Computed values

With HSE06, we obtain for ordered SrMg0.25Zn0.75 [I4/mmm] (remark: doubtful: it includes the strain energy of another functional's geometry) a formation energy from the elements of -0.10 eV atom⁻¹.

With r2SCAN+rVV10+SOC, we obtain for carbon tetrabromide [C2/c] a volume per atom of 28.9 Å3/atom.

Calculations on FeCo2Pd [P3m1] with LDA yield a DOS within ~0.2 eV of EF of 1.042 states/eV per atom, a ⟨vF⟩ of 2.788 10⁵ m/s, a spin polarization near the Fermi level of -56.11 %, a maximum spin magnetic moment on a single atom of 2.514 μB, a magnetocrystalline anisotropy K per atom (K > 0 for an easy axis) of 0.032 meV/atom and a K_MCA (> 0 for an easy axis) of 0.440 MJ/m³.

With r²SCAN, we obtain for tetragonal TiIr (+1.6% [110] uniaxial strain, lateral dimensions fixed) a DOS within ~0.2 eV of EF of 0.893 states/eV per atom, a ⟨vF⟩ of 4.388 10⁵ m/s, an energy difference ΔE with respect to the unstrained lattice of 4.033 meV/atom and a uniaxial tensile stress (negative in compression) of 5.108 GPa.

With r²SCAN, we obtain for Sn6Ge7C3 [Pm] a DOS within ~0.4 eV of EF of 0.234 states/eV per atom.

Calculations on ScHfCoZn [P4mm] (magnetic ordering: ferromagnetic) with vdW-DF-cx (remark: doubtful) yield a maximum spin magnetic moment on a single atom of 0.250 μB.

Calculations on hexagonal lanthanum oxide with QSGW yield a computed band-gap energy of 6.39 eV. Experiment gives La2O3 (P-3m1) a band gap of 6.0 eV.

With PBEsol, we obtain for K2CdZnF6 [Fm-3m] an isotropic Poisson ratio (VRH) of 0.336, a longitudinal sound velocity vl (polycrystalline) of 5.096 km/s, a polycrystalline transverse sound velocity of 2.531 km/s and a Debye temperature derived from elastic moduli of 343.4 K.

With r2SCAN+D3(BJ), we obtain for C10H18 [P21/c] (at a pressure of 1.5 GPa) a mh* (harmonic average over directions) of 1.961 m_e.

Calculations on Nb2ZrSeTe5 [P3m1] with r2SCAN+D3(BJ) yield a cell parameter a of 3.732 Å, a c-axis lattice parameter of 20.13 Å, a crystallographic density Dx of 6.797 g cm⁻³, a mean NN distance of 2.788 Å, a shortest center-to-vertex distance in the Nb coordination polyhedron of 2.630 Å and a longest Nb bond length in the first coordination shell of 2.823 Å.

Calculations on Ta3Co2Mo4 [P-3m1] with PBEsol yield a volume per atom of 15.1 Å3/atom.

Calculations on La6Al2NO [Fm-3m] with revTPSS (remark: doubtful: it includes the strain energy of another functional's geometry) yield a formation energy from the elements of -1.08 eV atom⁻¹.